First-principles data

a-WO3 with 4.1 OH/nm² (W native oxide model), MoCl5 adsorbed on a full inhibitor layer of ethanol (bound by EtOH + OH* → C2H5O* + H2O; 3.4 per nm²), less one molecule per cell,, in-plane cell area 1.46 nm² / r²SCAN+rVV10 (remark: one patch of a glass that a learned potential made) / d_min(Mo_molecule–O_surface): 2.12 Å / h(Mo) of the precursor above the uppermost heavy atom of the unperturbed layer: 0.3 Å / adsorbate net charge from Bader analysis: -0.09 e